- CaHfTi2O7 (P-1), interstitial H, in the growth that favours it most: r2SCAN with HSE06 band edges (remark: further charges may be stable) defect formation energy at mid-gap 0.33 eV
- Y6Bi2SbTe3 (C2/m), (100) surface, ending in Y2BiTe over Y2SbTe: r2SCAN+rVV10 half the trace of the surface stress tensor (tensile positive) 1.5 N/m
- BaAl2Te4 (P4/nbm), I on Te's site, in the growth that favours it most: r2SCAN+rVV10 with HSE06 band edges (remark: further charges may be stable) charge-state +1 formation energy (EF at the VB maximum) -0.56 eV, charge-state -1 formation energy (EF at the VB maximum) 4.13 eV
- monoclinic Cu₂HgGeTeS₃ (Cm), (1 1 0) surface plane, terminated by half a plane of Hg, with Te beneath, from the bulk band edges: HSE electron affinity χ 3.99 eV
- tetragonal SnO (P4/nmm), fluorine–vacancy pair moving on the oxygen sublattice, tetragonal, singly positive: r²SCAN ΔEm for migration in the (0 0 1) plane 1.48 eV, max. ETS over solute jumps 1.48 eV
- CuGa(Te₁₋ₓSeₓ)₂ (x = 0.375) (I4̄2d), random substitutional alloy: HSE calculated energy gap 1.19 eV; vs observed: undoped CuGaTe1.25Se0.75 (alloy, chalcopyrite, I-42d): band gap 1.44 eV
- tetragonal Zn₂OS (I4̄2d), substitutional vanadium impurity at the zinc site: HSE double donor level (2+/1+) above Ev 0.52 eV, double donor level (2+/1+) below Ec 2.03 eV, donor level (1+/0) above Ev 2.44 eV, donor level (1+/0) below Ec 0.12 eV
- m-HfO₂, substitutional lanthanum impurity at the hafnium site adjacent to a substitutional silicon impurity at the hafnium site: PBE0 (remark: the host may rearrange around La_Hf–Si_Hf(+2)) transition level (2+/0) above Ev 0.71 eV